Compound & Space group & System & Method & Remark & Result & experiment \\
\hline
gallium monoarsenide (GaAs) & - & gallium-site copper neighboring arsenic-site oxygen, lowest-energy configuration for each charge state & DFT-HSE06 & - & transition level ε(0/−) measured from the VBM 0.21 eV; pressure coefficient of ε(0/-1) − E$_{V}$ -3 meV/GPa; rate of change with pressure of E$_{C}$ − E$_{T}$ for the (0/-1) level 121 meV/GPa & - \\
ferroelectric lithium metatantalate & - & tungsten interstitial defect & G0W0@r2SCAN + r2SCAN relaxation energies & a lower state may be missing; spin-orbit coupling matters here, and is left out; less sure for a partly filled d or f shell; the host's gap is unsure; not converged with the cell's size; not checked against measurements & transition level ε(+/0) measured from the VBM 4.69 eV & - \\
t-zirconium(IV) oxide & - & zirconium-site rhodium & G0W0@r2SCAN + r2SCAN relaxation energies & less sure for a partly filled d or f shell; the host's gap may be too narrow; not converged with the cell's size; not checked against measurements & transition level ε(0/−) measured from the VBM 2.72 eV; transition level ε(−/3−) measured from the VBM 3.82 eV; transition level ε(3−/5−) measured from the VBM 4.99 eV & - \\
theta-aluminum(III) oxide & - & aluminum monovacancy neighboring a hydrogen interstitial defect, lowest-energy configuration for each charge state & DD-r2SCAN & not checked against measurements & transition level ε(−/2−) measured from the VBM 3.19 eV; pressure coefficient of ε(-1/-2) − E$_{V}$ 5 meV/GPa; rate of change with pressure of E$_{C}$ − E$_{T}$ for the (-1/-2) level 40 meV/GPa & - \\
zinc-blende GeSi & - & germanium-site cobalt & r2SCAN with HSE06 band edges & less sure for a partly filled d or f shell; this method missed its lab check & transition level ε(0/−) measured from the VBM 0.68 eV; transition level ε(0/−) measured down from the CBM 0.41 eV & - \\
elemental silicon (Si) & - & hafnium interstitial defect, μ$_{tot}$(q = +2) = 2 μB, μ$_{tot}$(q = +1) = 3 μB & DD-r2SCAN & the spin is unsure & transition level ε(2+/+) measured from the VBM 0.29 eV; transition level ε(2+/+) measured down from the CBM 0.86 eV & Si (Fd-3m): defect level above the valence band 0.32 eV (for Hf, double donor, interstitial, activation energy) \\
monoclinic hafnium(IV) oxide & #14 & hafnium-site strontium & DFT-HSE06 & a charge may not be stable; the host's gap may be too narrow & transition level ε(0/2−) measured from the VBM 1.23 eV; transition level ε(0/2−) measured down from the CBM 4.46 eV & - \\
Zr on Mo's site beside a vacancy of S in free-standing monolayer 2H-MoS2 & - & - & DFT-HSE06 & such values missed their lab check & transition level ε(+/0) measured from the VBM -0.07 eV; transition level ε(+/0) measured down from the CBM 2.29 eV; vacuum-aligned ε(+1/0) -6.45 eV; transition level ε(0/−) measured from the VBM 0.91 eV; transition level ε(0/−) measured down from the CBM 1.31 eV; vacuum-aligned ε(0/-1) -5.47 eV & - \\
beta-trisilicon tetranitride & - & iridium interstitial defect, μ$_{tot}$(q = 0) = 1 μB, μ$_{tot}$(q = -1) = 0 μB & DFT-HSE06 & - & transition level ε(0/−) measured from the VBM 3.29 eV; transition level ε(0/−) measured down from the CBM 2.48 eV & - \\
rutile titanium(IV) oxide & #136 & oxygen-site selenium & DD-RSH-CAM & - & transition level ε(4+/0) measured from the VBM 2.86 eV; transition level ε(4+/0) measured down from the CBM 1.21 eV & - \\
diamond-cubic Ge & Fd-3m & Cu on Ge's site, net spin 2 μB at charge -1 and 1 μB at charge -2 & DFT-HSE06 & the spin is unsure & transition level ε(−/2−) measured from the VBM 0.36 eV; transition level ε(−/2−) measured down from the CBM 0.44 eV & Ge (Fd-3m): defect level above the valence band 333 meV (for Cu, substitutional acceptor, -/2- transition, enthalpy from free-energy analysis), defect level below the conduction band 0.26 eV (for Cu, substitutional acceptor, 2-/3-, Hall vs temperature) \\
in-layer Cu interstitial in free-standing InSe monolayer & - & - & dielectric-dependent range-separated hybrid r2SCAN & a shallow level, mostly set by the cell's size; depends on the cell's size; the same atoms are lower as another defect; such values missed their lab check & transition level ε(+/0) measured from the VBM 2.41 eV; transition level ε(+/0) measured down from the CBM 0.77 eV; vacuum-aligned ε(+1/0) -4.53 eV & - \\